CuInOTe (P4/nmm); LDA+U; electronic DOS in a window of about ±0.2 eV centered on the Fermi energy: 0.322 states/eV per atom
Sr₄CaZn (P4/mmm, #123), -2.4% biaxial strain in the (001) plane; optPBE-vdW; electronic DOS in a window of about ±0.2 eV centered on the Fermi energy: 1.121 states/eV per atom; ΔE vs. the undeformed cell: 4.252 meV/atom; average in-plane stress (tensile positive): -0.691 GPa
L12 FePd3 (Pm-3m), -2.4% uniaxial strain along [110], other dimensions held; PBEsol+SOC; electronic DOS in a window of about ±0.2 eV centered on the Fermi energy: 0.904 states/eV per atom; maximum local spin moment: 3.219 μB; maximum magnitude of the site-projected orbital moment: 0.073 μB; vs measured: unstrained FePd3 (Pm-3m): ordered moment = 3 μB (for Fe, atomically ordered, neutron diffraction)
TaCu₅ (P6̄2m, #189), +3% uniaxial strain along [0001]; GGA-PBEsol; electronic DOS in a window of about ±0.2 eV centered on the Fermi energy: 0.386 states/eV per atom; ΔE vs. the undeformed cell: 8.067 meV/atom; uniaxial stress (tension positive): 7.209 GPa
NbWMoSe₆ (Cm, #8); r²SCAN+SOC; electronic DOS in a window of about ±0.2 eV centered on the Fermi energy: 0.371 states/eV per atom
LaCuGa₃ (I4mm, #107); TPSS; electronic DOS in a window of about ±0.2 eV centered on the Fermi energy: 0.322 states/eV per atom
TaAg (Cmme, #67); r²SCAN+rVV10; electronic DOS in a window of about ±0.2 eV centered on the Fermi energy: 0.684 states/eV per atom; avg. Fermi velocity v_F: 4.677 10⁵ m/s
CrB-type VB (Cmcm), -1.5% uniaxial strain along [010]; r²SCAN+rVV10; electronic DOS in a window of about ±0.2 eV centered on the Fermi energy: 0.281 states/eV per atom; avg. Fermi velocity v_F: 4.066 10⁵ m/s
PdTe₅ (Cmmm, #65); GGA-PBEsol (remark: doubtful); electronic DOS in a window of about ±0.2 eV centered on the Fermi energy: 0.368 states/eV per atom
Y₂Ir₂Co (Immm, #71), at 15 GPa; BLYP; electronic DOS in a window of about ±0.2 eV centered on the Fermi energy: 0.958 states/eV per atom; spin polarization around the Fermi energy: -43.31 %; maximum local spin moment: 0.809 μB
Na₄CdZnSn₂ (C2/m, #12); GGA-PBEsol; electronic DOS in a window of about ±0.2 eV centered on the Fermi energy: 0.199 states/eV per atom; Voigt–Reuss–Hill shear modulus: 14.50 GPa; modulus of elasticity (Hill average): 35.49 GPa; Poisson's ratio (Hill): 0.224; polycrystalline longitudinal sound velocity: 3.208 km s⁻¹; polycrystalline shear wave velocity: 1.914 km s⁻¹
Sc₂GeAt₂ (R3̄m, #166), -2% biaxial strain in the (0001) plane; rev-vdW-DF2; electronic DOS in a window of about ±0.2 eV centered on the Fermi energy: 0.213 states/eV per atom; ΔE vs. the undeformed cell: 7.280 meV/atom; average in-plane stress (tensile positive): -1.895 GPa
Hf₂Nb₂CN (P3m1, #156); WC; electronic DOS in a window of about ±0.2 eV centered on the Fermi energy: 0.665 states/eV per atom
VMo₃ (Fm3̄m, #225), at 5 GPa; HSE06; electronic DOS in a window of about ±0.2 eV centered on the Fermi energy: 0.425 states/eV per atom; avg. Fermi velocity v_F: 8.147 10⁵ m/s; Voigt–Reuss–Hill shear modulus: 123.8 GPa; modulus of elasticity (Hill average): 325.6 GPa; C11: 535.6 GPa; C12: 172.3 GPa
MnAuLi (I4mm, #107), on the lattice of MnAuAg; rSCAN; electronic DOS in a window of about ±0.2 eV centered on the Fermi energy: 0.342 states/eV per atom; avg. Fermi velocity v_F: 6.807 10⁵ m/s; spin polarization around the Fermi energy: -18.29 %; maximum local spin moment: 4.057 μB
PbSi₃C₂Ge₂ (P4̄m2, #115); r²SCAN; electronic DOS in a window of about ±0.2 eV centered on the Fermi energy: 0.160 states/eV per atom
Nb4LiAlC2 (P-6m2); BLYP; electronic DOS in a window of about ±0.2 eV centered on the Fermi energy: 0.569 states/eV per atom
Al (P6/mmm, #191); HSE06; electronic DOS in a window of about ±0.2 eV centered on the Fermi energy: 0.439 states/eV per atom
Ti₃Co₂Cu₂ (I4/mmm, #139), at 12 GPa; WC; electronic DOS in a window of about ±0.2 eV centered on the Fermi energy: 0.799 states/eV per atom; maximum local spin moment: 0.021 μB
InGaN₂ (Cmmm, #65); GGA-PBEsol; electronic DOS in a window of about ±0.2 eV centered on the Fermi energy: 0.576 states/eV per atom
rhombohedral Bi (R-3m), +2% biaxial strain in the (10-10) plane, other dimensions held; rev-vdW-DF2; electronic DOS in a window of about ±0.2 eV centered on the Fermi energy: 0.126 states/eV per atom
Cu₂HgPbSe₂Te₂ (C2, #5), -3% uniaxial strain along [001]; rMS-RPBEl; electronic DOS in a window of about ±0.2 eV centered on the Fermi energy: 0.265 states/eV per atom
PuRh₂ (Fd3̄m, #227); r²SCAN; electronic DOS in a window of about ±0.2 eV centered on the Fermi energy: 2.376 states/eV per atom; spin polarization around the Fermi energy: 83.49 %; maximum local spin moment: 5.286 μB
Y2Ni3AlGe4 (P-4m2); r²SCAN (remark: doubtful); electronic DOS in a window of about ±0.2 eV centered on the Fermi energy: 0.301 states/eV per atom
Zr₆NiSe₂ (P6̄2m, #189); LDA; electronic DOS in a window of about ±0.2 eV centered on the Fermi energy: 0.648 states/eV per atom
NbCo₂NiSi₅ (P3m1, #156); OFR2; electronic DOS in a window of about ±0.2 eV centered on the Fermi energy: 0.233 states/eV per atom
NiAs-type NbS (P6₃/mmc, #194); HSE06; electronic DOS in a window of about ±0.2 eV centered on the Fermi energy: 0.518 states/eV per atom; avg. Fermi velocity v_F: 7.189 10⁵ m/s
ZrNiAs (Cmcm, #63), +0.8% biaxial strain in the (001) plane; r²SCAN+D3(BJ); electronic DOS in a window of about ±0.2 eV centered on the Fermi energy: 0.759 states/eV per atom; ΔE vs. the undeformed cell: 1.231 meV/atom; average in-plane stress (tensile positive): 1.586 GPa
MgNi8 (I4/mmm); SCAN+rVV10; electronic DOS in a window of about ±0.2 eV centered on the Fermi energy: 0.957 states/eV per atom; spin polarization around the Fermi energy: -66.35 %; maximum local spin moment: 0.640 μB
Sc₄SeTe₅ (Imm2, #44); GGA-PBEsol; electronic DOS in a window of about ±0.2 eV centered on the Fermi energy: 0.499 states/eV per atom
NiH₃ (R3̄c, #167); vdW-DF2; electronic DOS in a window of about ±0.2 eV centered on the Fermi energy: 0.177 states/eV per atom
PdNiGe₂ (P2₁/m, #11), -3.6% uniaxial strain along [001], other dimensions held; r²SCAN; electronic DOS in a window of about ±0.2 eV centered on the Fermi energy: 0.289 states/eV per atom; ΔE vs. the undeformed cell: 12.63 meV/atom; uniaxial stress (tension positive): -7.841 GPa